[HSE06] ordered Ga₀.₇₅Al₀.₂₅P [P-43m, no. 215], Nb at the Ga position, atomically ordered alloy (remark: less sure for a partly filled d or f shell): E(1+/0) - E_VBM = 0.70 eV, donor ionization energy (1+/0) = 1.59 eV
[RPBE//rev-vdW-DF2] CCHC(ads) on Ir(100) (remark: the same calculation in rev-vdW-DF2 missed its lab check): formation energy relative to CH₄(g) and H₂(g) = 4.81 eV
[r²SCAN on r²SCAN+rVV10 geometries] fluorinated monoclinic HfO₂(001) surface with 7.6 bridging F atoms per nm², surface O atom (bonded to 2 Hf, and to O of the adsorbate; level with the adsorbate-free surface's top heavy atom) beside adsorbed atomic O, 0.95 nm⁻² coverage (remark: one of several forms of this termination; the surface is metastable, as it has a lower form): Bader atomic charge q(O) in the electronic ground state = -0.63 e
[harmonic transition-state theory on optB88-vdW//rev-vdW-DF2] reaction Al(C2H5)2(Cp)* → Al(C2H5)(Cp)* + C2H5* on Al-terminated Ni2Al3(10-11) (remark: the same calculation in rev-vdW-DF2 missed its lab check on barriers; an adsorbate's ring lies on the surface, and has nearly left its metal; no saddle was found on the path): log10 of the forward rate constant in s⁻¹ at 200 °C = 9.5, log10 of the forward rate constant in s⁻¹ at 300 °C = 10.1, log10 of the forward rate constant in s⁻¹ at 400 °C = 10.4, log₁₀(k_−1/s⁻¹), reverse step, per site with θ = 1 for each reacting adsorbate, T = 300 °C = 5.9
[RPBE on r²SCAN geometries] Si(100)-(2×1) with Cl-saturated dimers (1 Cl on each dimer Si), one impact of a neutral 50 eV Ar atom, incident at 30° from the normal, on a line that passes 1.19 Å from Cl 1.9 Å above the top and 1.03 Å from Si 1.2 Å below the top, slab at 0 K, at the moment of the greatest force on the projectile (remark: not checked against measurements; one trajectory, not a mean): potential energy U, with U = 0 for the slab at rest and the projectile infinitely far away = 12.49 eV
[HSE06 on r²SCAN+rVV10 geometries] a (100) superlattice of anatase TiO2 and GeO2, 2 and 2 cation planes in turn, stress-free (remark: not checked against measurements): energy relative to 0.5 anatase TiO2 + 0.5 rutile GeO2 = 143.7 meV per formula unit
[r²SCAN+rVV10] a single Au adatom on Ag(111) under 1.5% of biaxial tension (remark: not checked against measurements): minimum activation energy for surface diffusion by hopping = 0.086 eV
[HSE06] Ga3-coordinated O that takes the place of an N dangling-bond atom near the interface of Si₃N₄ deposited on polar-face Al₀.₂₅Ga₀.₇₅N, 1.0 Å from the Si₃N₄/N-face Al₀.₂₅Ga₀.₇₅N(000-1) interface (interface 2), on the Al₀.₂₅Ga₀.₇₅N side (remark: one site in one model): integrated spin density in charge state 0 = 0.00 μ_B, minimum bond length at the O atom (O–Ga bond), charge state 0 = 1.889 Å, intrinsic atomic orbital charge, O atom, q = 0 = -0.74 e
[ωB97M-V/SMD//B3LYP-D4] aqueous oxidation of the Si-Si bond of SiF3-SiH2CH3 (a cluster model of carbon-doped silicon) by HO2⁻, 3 additional explicit water molecules, 1 M etchant, stepwise oxidation (remark: this method missed its lab check; no saddle was found, so a constrained structure stands in for it): electronic energy of TS1 (Si–O bond formation) relative to the isolated reactants = -26.4 kJ/mol
[LAK on r²SCAN geometries] Ga₂O₃ in the amorphous phase, O atom (bonded to 3 Ga at 1.85 to 1.89 Å) (the higher in coupling of 2 such), defect-free quenched configuration #7 (remark: such values missed their lab check; a learned potential made the glass): ¹⁷O C_Q = 5.33 MHz
[transition-state theory on rev-vdW-DF2//r²SCAN+rVV10] (0001) surface of β-Si₃N₄ terminated by F (6.0 nm⁻²) and NH (6.0 nm⁻²), etch step (*N)2(*NH)SiF + HF(g) + H2O(g) → (*N)(*NH)SiF2 + *NH + H2O(g) (HF breaking the Si-N back bond (to *N), with H2O as the proton's relay), in-plane cell area of 1.50 nm² (remark: r2SCAN+rVV10 missed its lab check on barriers): log10 of the rate constant in s⁻¹ for reaction from the adsorbed state at 25 °C = -8.2, log10 of the rate constant in s⁻¹ for reaction from the adsorbed state at 250 °C = -0.3, log10 of the rate constant in s⁻¹ for reaction from the adsorbed state at 600 °C = 3.8
[r2SCAN] amorphous gallium-zinc oxide (1:1 Ga:Zn), Zn atom (bonded to 4 O; 3.64 Å from the defect) at interstitial H (charge -1; as H on metal; nearest metals Zn at 1.6 Å, Zn at 1.7 Å, Ga at 2.8 Å, Ga at 3.3 Å and Zn at 3.4 Å) (remark: such values missed their lab check; a learned potential made the glass; usually not the lowest form at this charge; includes a lasting rearrangement of the glass): nuclear quadrupole coupling constant C_Q of ⁶⁷Zn = 20.3 MHz, quadrupolar asymmetry parameter ηQ = 0.84
[LAK on r²SCAN geometries] amorphous In-Zn oxide (In:Zn = 1:3), Zn atom (bonded to 4 O at 1.93 to 2.00 Å), defect-free, quenched sample 7 (remark: such values missed their lab check; a learned potential made the glass): nuclear quadrupole coupling constant C_Q of ⁶⁷Zn = 17.6 MHz
[r2SCAN] amorphous In-Ga oxide (In:Ga = 1:5), O atom (bonded to 1 In and 2 Ga; 3.26 Å from the defect) at interstitial H (charge -1; as a hydroxyl; nearest metals Ga at 2.4 Å, In at 2.6 Å, Ga at 2.7 Å, Ga at 2.9 Å and Ga at 2.9 Å) (remark: such values missed their lab check; a learned potential made the glass; metals trap two of the electrons, and in HSE06 such forms are almost never as stable as charge +1): ¹⁷O C_Q = 6.31 MHz, quadrupolar asymmetry parameter ηQ = 0.69
[r²SCAN+rVV10] clean InAs(110), reaction Ti(NMe2)4 → Ti(NMe2)3* + NMe2* (dissociative adsorption), surface supercell of 1.57 nm² (remark: the saddle covers only a later part of the step): ΔZPE‡ (transition state minus adsorbed state) = 0.00 eV, change in the transition-state energy on including ZPE, versus separated reactants = 0.02 eV
[LDA on PBEsol geometries] amorphous Ni36Al24O40, melt-quenched, begun with parallel moments (remark: its elements have begun to separate, so it may depend on the cell's size; one sample has a void; a learned potential made the glass): average absolute local moment = 0.21 μ_B, maximum absolute atomic magnetic moment = 0.86 μ_B
[r²SCAN on HSE06 geometries] cubic diamond (C), complex of a substitutional Ge dopant and a substitutional Mg dopant, charge -1, spin 1/2, about Cs symmetry, nucleus: C with 4 C at 1.55 to 1.58 Å, 2.56 Å from the atom with the most spin, mean of 2 alike: ∫(ρ↑ − ρ↓) dV over the atom's Voronoi cell = 0.013 electrons
[RPBE ΔSCF on r²SCAN+rVV10 geometries] clean Ru(0001) surface, Cl atom (bonded to 3 Ru of the surface) of the adsorbed product of the step TaCl5 → TaCl4* + Cl*, 0.99 nm⁻² coverage (remark: not checked against measurements; the product may have lower forms): ΔEB(Cl 2p3/2) + Φ(adsorbate-free surface), relative to the average over 5 Cl bonded to Ta in gaseous TaCl₅ = -2.09 eV
[r²SCAN + harmonic transition-state theory] IrSi (iridium silicide) [Pnma, no. 62], Cl interstitial migration, ∥ [010], fastest axis (remark: not checked against measurements; the small cell strains the interstitial, raising its energy; the small cell strains the saddle, raising its energy; most of the impurity would be trapped at vacancies, so a measured diffusivity would be lower): log10 of the diffusion coefficient in m²/s at 100 °C = -21.5, log10 of the diffusion coefficient in m²/s at 400 °C = -14.9, log10 of the diffusion coefficient in m²/s at 800 °C = -12.0, diffusion activation energy Q (from the slope of the Arrhenius plot at 400 °C) = 1.07 eV, base-10 logarithm of the Arrhenius prefactor for diffusion in m²/s at 400 °C = -6.9
[CCSD(T)//ωB97X-D3(BJ)] gas-phase dissociative electron attachment e⁻ + 4-MeOC6H4NH2 → C6H6N (SMILES Nc1cc[c]cc1) + OCH3⁻, parent molecule: 4-methoxyaniline (remark: not checked against measurements): thermochemical threshold at 0 K = 2.77 eV
[HSE06] rhombohedral LaAlO3 [R-3c], Au on La's site, with the pure elements as reservoirs (remark: a lower state may be missing; a hybrid suits this metal reservoir poorly; not checked against measurements): defect formation energy ΔHD,q (q = +1, EF = EV) = 11.33 eV, defect formation energy ΔHD,q (q = 0, EF = EV) = 11.89 eV
[LC-ωPBE] a Si dangling bond (backed by two Si and one O) near the interface of HfSiO4 on Si(001), 0.7 Å into the Si from interface 1, the upper (001) face of Si against HfSiO4, total charge 0, reaction: Si• + HCl → Si-Cl + H (remark: one path at one site in one model; not checked against measurements): E(separated products) − E(separated reactants) = 0.50 eV
[HSE06 on r²SCAN geometries] amorphous In-Zn oxide (In:Zn = 1:2), O atom (neighbours Zn at 1.99 Å (which has 4 O), Zn at 2.01 Å (4 O), Zn at 2.05 Å (4 O), In at 2.17 Å (5 O); 2.59 Å from the defect) at an O vacancy (charge +2; the missing O was bonded to 1 In and 3 Zn; nearest metals Zn at 1.9 Å, Zn at 2.3 Å, In at 2.3 Å, Zn at 2.6 Å and Zn at 2.9 Å) (remark: such values missed their lab check; a learned potential made the glass): ¹⁷O C_Q = -2.47 MHz, quadrupolar asymmetry parameter ηQ = 0.83
[PBEsol] SrZrO₃ in the perovskite structure with 1 Sc and 1 F substituting for Zr and O, respectively, per 8 f.u., lowest-energy configuration found, zero stress, space group P1, pseudocubic axes a ≤ b ≤ c, single-domain response at 0 K and constant strain (remark: the same calculation in r2SCAN+rVV10 missed its lab check; the cell is polar, so this may be a frozen ferroelectric's response): average total (electronic + ionic) dielectric constant = 32.9, static dielectric constant along a = 31.7, static permittivity in the b direction = 35.5, static εr along c = 31.6
[harmonic transition-state theory on r²SCAN+rVV10//rev-vdW-DF2] reaction Cu(hfac)(vtms)* → Cu(hfac)* + vtms* on Al/Cu-terminated θ-CuAl2(101), hfac: hexafluoroacetylacetonate, vtms: vinyltrimethylsilane, SiC5H12 (remark: the same calculation in rev-vdW-DF2 missed its lab check on barriers): log10 of the forward rate constant in s⁻¹ at 200 °C = 10.4, log10 of the forward rate constant in s⁻¹ at 300 °C = 10.9, log10 of the forward rate constant in s⁻¹ at 400 °C = 11.3, log₁₀(k_−1/s⁻¹), reverse step, per site with θ = 1 for each reacting adsorbate, T = 300 °C = 2.5, log10 of the reactive sticking coefficient at 300 °C = 0.0
[BEEF-vdW on rev-vdW-DF2 geometries] bare Ni(111) surface, ordered monolayer of the carboxylic acid C9H18O2 (R-COOH → RCOO* + ½ H2, R = octyl), coverage 4.81 molecules nm⁻², 1 per surface cell (remark: this kind of calculation missed its lab check; such changes were mostly too negative): ΔWF upon coating = -1.34 eV
[HSE06] corundum (Al₂O₃), Ir at the Al position, charge +2, spin 1, about C1 symmetry, nucleus: O with 3 Al at 1.88 to 2.04 Å and 1 Ir at 1.93 Å, 1.93 Å from the atom with the most spin: integrated p spin density inside the atomic PAW sphere = 0.099 electrons
[r2SCAN] amorphous In-Ga-Zn oxide (In:Ga:Zn = 1:3:6), O atom (neighbours Ga at 1.96 Å (which has 4 O), Ga at 1.98 Å (4 O), Zn at 1.98 Å (4 O), Zn at 2.24 Å (4 O); 2.81 Å from the defect) at an O vacancy (charge +2; the missing O was bonded to 2 Ga and 2 Zn; nearest metals Zn at 2.1 Å, Ga at 2.5 Å, Zn at 2.5 Å, Ga at 3.3 Å and Ga at 3.3 Å) (remark: such values missed their lab check; a learned potential made the glass; includes a lasting rearrangement of the glass): ¹⁷O C_Q = 3.36 MHz, quadrupolar asymmetry parameter ηQ = 0.63
[r²SCAN ΔSCF on r²SCAN+rVV10 geometries] clean Pd(111) surface, surface Pd atom (bonded to 9 Pd, and to Cl of the adsorbate; level with the adsorbate-free surface's top heavy atom; one of 2 alike) beside intact adsorbed MoO2Cl2, 0.95 nm⁻² coverage (remark: its lab check passed, but had no case like this; at best metastable, as a reacted form is lower): Pd 3d5/2 core-level binding energy (CLBE, Fermi-level reference, aligned to one measured peak) = 335.20 eV, XPS chemical shift of Pd 3d5/2 from the substrate component = 0.11 eV, Pd 3d5/2 CLS in the initial-state approximation, relative to the substrate peak = 0.01 eV, final-state contribution to the Pd 3d5/2 core-level shift relative to the substrate peak = 0.10 eV
[LDA] tetragonal ZrO₂ (P42/nmc) whose cation sites are 3.12% Y and 3.12% Gd and whose O sites are 1.56% vacant for charge compensation, zero pressure, one Zr₃₀YGdO₆₃ SQS (remark: the same calculation in r2SCAN+rVV10 missed its lab check): average low-frequency dielectric constant at constant strain = 35.9, lowest principal clamped static permittivity ε^S = 23.6, middle principal static relative permittivity at fixed strain = 40.3, maximum principal value of the clamped static dielectric tensor (constant strain) = 43.8
[binary-encounter-Bethe (BEB) theory on G0W0 levels//ωB97X-D3(BJ)] gaseous Cr(CO)5(NCMe), name: (acetonitrile)pentacarbonylchromium (remark: not checked against measurements): total electron ionization cross section at 50 eV = 23.8 Å², total electron ionization cross section at 70 eV = 26.3 Å², total electron ionization cross section at 100 eV = 26.6 Å², total electron ionization cross section at 200 eV = 22.6 Å², total electron ionization cross section at 500 eV = 14.0 Å², total electron ionization cross section at 1000 eV = 8.70 Å²
[HSE06 on r²SCAN geometries] amorphous In-Ga-Zn-O (In:Ga:Zn = 1:2:1), Ga atom (bonded to 4 O and 1 H; to 4 O without the defect; 2.20 Å from the defect) at an O vacancy with one H 3.5 Å away (charge -1; as H on metal; the missing O was bonded to 1 In and 2 Ga; the metals nearest to the vacant site are In at 1.5 Å, Ga at 1.7 Å, In at 2.6 Å, Ga at 2.9 Å and Ga at 3.2 Å) (remark: such values missed their lab check; a learned potential made the glass; metals trap two of the electrons, and in HSE06 such forms are almost never as stable as charge +1): ⁷¹Ga QCC (C_Q) = 28.5 MHz